DFT results

At the r2SCAN+U+rVV10 level, Ca$_{3}$VI$_{8}$ (calcium vanadium iodide) [R-3m, rhombohedral] shows a quadrupole coupling size (V) of 0.296 MHz and a highest NQR line (V) of 0.064 MHz. According to DFT-r2SCAN, the Sc-Pd-Pt-Cu compound ScPdPtCu [I-4m2, tetragonal] has a quadrupole coupling size (Pd) of 173 MHz, a highest NQR line (Pd) of 51.8 MHz, a field gradient Vzz (Cu) of -4.61 ×10²¹ V/m², a field gradient's asymmetry (Cu) of 0.00, a quadrupole coupling size (Cu) of 24.5 MHz and a highest NQR line (Cu) of 12.3 MHz. According to DFT-r2SCAN, Ba$_{2}$BiCuO$_{6}$ (barium bismuth copper oxide) [I4/mmm, tetragonal] has a quadrupole coupling size (Bi) of 457 MHz, a highest NQR line (Bi) of 76.2 MHz, a field gradient Vzz (Cu) of -14.7 ×10²¹ V/m², a field gradient's asymmetry (Cu) of 0.00, a quadrupole coupling size (Cu) of 78.1 MHz and a highest NQR line (Cu) of 39.0 MHz. According to r2SCAN+rVV10, K$_{2}$MgZr$_{2}$S$_{6}$ (potassium magnesium zirconium sulfide) [C2/m, monoclinic] has a quadrupole coupling size (Mg) of 0.570 MHz, a highest NQR line (Mg) of 0.168 MHz, a field gradient Vzz (Zr) of 0.195 ×10²¹ V/m², a field gradient's asymmetry (Zr) of 0.77, a quadrupole coupling size (Zr) of 0.830 MHz and a highest NQR line (Zr) of 0.228 MHz. According to r2SCAN+rVV10, BaZrSe$_{2}$S [P4/mmm, tetragonal] has a quadrupole coupling size (S) of 0.620 MHz and a highest NQR line (S) of 0.310 MHz. At the DFT-r2SCAN level, the Hf-Ru-Zn compound HfRu$_{2}$Zn [P4/mmm, tetragonal] shows a quadrupole coupling size (Ru) of 61.3 MHz, a highest NQR line (Ru) of 17.1 MHz, a field gradient Vzz (Zn) of 0.57 ×10²¹ V/m², a field gradient's asymmetry (Zn) of 0.00, a quadrupole coupling size (Zn) of 1.69 MHz and a highest NQR line (Zn) of 0.506 MHz. According to r2SCAN+rVV10, EuGa2Se2S2 [Cccm] has a quadrupole coupling size (Ga) of 12.9 MHz, a highest NQR line (Ga) of 6.46 MHz, a field gradient Vzz (Se) of -20.7 ×10²¹ V/m², a field gradient's asymmetry (Se) of 0.53, a field gradient Vzz (S) of -8.89 ×10²¹ V/m² and a field gradient's asymmetry (S) of 0.59. At the DFT-r2SCAN level, the Zn-Al compound Zn$_{2}$Al [I4/mmm, tetragonal] shows a quadrupole coupling size (Al) of 2.29 MHz and a highest NQR line (Al) of 0.686 MHz. According to DFT-r2SCAN, SrMg8Ga4 [I4/mmm] has a quadrupole coupling size (Ga) of 15.6 MHz and a highest NQR line (Ga) of 8.17 MHz. According to DFT-r2SCAN, the Ta-Nb-Al compound Ta$_{2}$Nb$_{5}$Al [I4/mmm, tetragonal] has a quadrupole coupling size (Al) of 0.890 MHz and a highest NQR line (Al) of 0.267 MHz. According to DFT-r2SCAN, Zr4RuRh3 [I4/mmm] has a quadrupole coupling size (Ru) of 5.51 MHz and a highest NQR line (Ru) of 1.65 MHz. According to r2SCAN+U, Li$_{2}$CaPuCl$_{8}$ (lithium calcium plutonium chloride) [P-1, triclinic] has a quadrupole coupling size (Ca) of 2.66 MHz and a highest NQR line (Ca) of 0.524 MHz. According to r2SCAN+rVV10, Hg$_{3}$Ta$_{2}$(SO$_{4}$)F$_{10}$ [Fdd2, orthorhombic] has a quadrupole coupling size (S) of 4.73 MHz and a highest NQR line (S) of 2.38 MHz. At the DFT-r2SCAN level, BaCu4Si2 [I4/mcm] shows a quadrupole coupling size (Cu) of 13.0 MHz, a highest NQR line (Cu) of 6.50 MHz, a field gradient Vzz (Si) of 3.29 ×10²¹ V/m² and a field gradient's asymmetry (Si) of 0.86. At the DFT-r2SCAN level, NaCa$_{2}$LaO$_{4}$ (sodium calcium lanthanum oxide) [P2/m, monoclinic] shows a quadrupole coupling size (La) of 64.3 MHz and a highest NQR line (La) of 13.8 MHz. At the DFT-r2SCAN level, CrMn2B6 [Immm] shows a quadrupole coupling size (Mn) of 55.7 MHz and a highest NQR line (Mn) of 14.9 MHz. According to r2SCAN+rVV10, KLiAl2Cl8 [R-3] has a quadrupole coupling size (Li) of 0.0099 MHz, a highest NQR line (Li) of 0.005 MHz, a field gradient Vzz (Al) of 0.069 ×10²¹ V/m², a field gradient's asymmetry (Al) of 0.00, a quadrupole coupling size (Al) of 0.244 MHz and a highest NQR line (Al) of 0.073 MHz. According to DFT-r2SCAN, LaIrGaN (lanthanum iridium gallium nitride) [P4/nmm, tetragonal] has a quadrupole coupling size (Ga) of 19.0 MHz, a highest NQR line (Ga) of 9.48 MHz, a field gradient Vzz (N) of 0.69 ×10²¹ V/m², a field gradient's asymmetry (N) of 0.00, a quadrupole coupling size (N) of 0.340 MHz and a highest NQR line (N) of 0.255 MHz. According to DFT-r2SCAN, the Sr-Cu-Ga compound SrCuGa$_{3}$ [Cmcm, orthorhombic] has a quadrupole coupling size (Cu) of 6.52 MHz and a highest NQR line (Cu) of 3.62 MHz. According to DFT-r2SCAN, La3RuCu [C2/m] has a quadrupole coupling size (Cu) of 22.1 MHz and a highest NQR line (Cu) of 11.6 MHz. At the DFT-r2SCAN level, the Pd-Zn-Al compound PdZnAl$_{4}$ [I4$_{1}$/amd, tetragonal] shows a quadrupole coupling size (Zn) of 0.807 MHz, a highest NQR line (Zn) of 0.242 MHz, a field gradient Vzz (Al) of -1.05 ×10²¹ V/m², a field gradient's asymmetry (Al) of 0.94, a quadrupole coupling size (Al) of 3.73 MHz and a highest NQR line (Al) of 0.995 MHz. At the r2SCAN+rVV10 level, NbSe$_{2}$Br$_{2}$ [C2/m, monoclinic] shows a quadrupole coupling size (Br) of 194 MHz and a highest NQR line (Br) of 108 MHz. According to DFT-r2SCAN, SrMnRuGe$_{2}$ (strontium manganese ruthenium germanide) [I-4m2, tetragonal] has a quadrupole coupling size (Mn) of 22.2 MHz, a highest NQR line (Mn) of 6.67 MHz, a field gradient Vzz (Ru) of 0.05 ×10²¹ V/m², a field gradient's asymmetry (Ru) of 0.00, a quadrupole coupling size (Ru) of 0.505 MHz and a highest NQR line (Ru) of 0.152 MHz. According to DFT-r2SCAN, CaCu$_{2}$F$_{11}$ (calcium copper fluoride) [I4/mcm, tetragonal] has a quadrupole coupling size (Cu) of 58.9 MHz and a highest NQR line (Cu) of 29.4 MHz. At the DFT-r2SCAN level, the Ta-Be compound Ta$_{2}$Be [I4/mcm, tetragonal] shows a quadrupole coupling size (Be) of 0.244 MHz and a highest NQR line (Be) of 0.122 MHz. According to DFT-r2SCAN, the Hf-Ti-Zn compound HfTiZn$_{2}$ [P4/mmm, tetragonal] has a quadrupole coupling size (Ti) of 16.6 MHz, a highest NQR line (Ti) of 3.56 MHz, a field gradient Vzz (Zn) of -3.94 ×10²¹ V/m², a field gradient's asymmetry (Zn) of 0.27, a quadrupole coupling size (Zn) of 11.6 MHz and a highest NQR line (Zn) of 3.43 MHz. At the r2SCAN+rVV10 level, C$_{7}$H$_{11}$ClN$_{2}$OS [C2, monoclinic] shows a quadrupole coupling size (S) of 39.5 MHz, a highest NQR line (S) of 21.9 MHz, a field gradient Vzz (Cl) of 2.05 ×10²¹ V/m², a field gradient's asymmetry (Cl) of 0.15, a quadrupole coupling size (Cl) of 4.05 MHz and a highest NQR line (Cl) of 2.03 MHz. At the DFT-r2SCAN level, Gd2Hf2O7 [C2/m] shows a quadrupole coupling size (Hf) of 641 MHz and a highest NQR line (Hf) of 129 MHz. According to r2SCAN+U, Cs$_{2}$KU$_{2}$Si$_{4}$O$_{14}$ [P2/m, monoclinic] has a quadrupole coupling size (K) of 1.94 MHz, a highest NQR line (K) of 0.971 MHz, a field gradient Vzz (Si) of 2.37 ×10²¹ V/m² and a field gradient's asymmetry (Si) of 0.96. At the DFT-r2SCAN level, Sc2ZrZnN [P4/mmm] shows a quadrupole coupling size (Zr) of 70.4 MHz, a highest NQR line (Zr) of 21.1 MHz, a field gradient Vzz (Zn) of 0.94 ×10²¹ V/m², a field gradient's asymmetry (Zn) of 0.00, a quadrupole coupling size (Zn) of 2.77 MHz and a highest NQR line (Zn) of 0.830 MHz. At the DFT-r2SCAN level, Na$_{7}$Ta(SO$_{4}$)$_{6}$ [R-3, rhombohedral] shows a quadrupole coupling size (S) of 10.2 MHz and a highest NQR line (S) of 5.09 MHz. At the r2SCAN+U level, BiMg$_{30}$NiO$_{32}$ (bismuth magnesium nickel oxide) [Pmmm, orthorhombic] shows a quadrupole coupling size (Ni) of 112 MHz and a highest NQR line (Ni) of 56.0 MHz.